Crystal; Functional; Result
trigonal Na₄Ti₅O₁₂; r2SCAN; formation energy from the elements -3.0 eV per atom
aragonite-type BaCO₃; HSE06; calculated electronic band gap 6.3 eV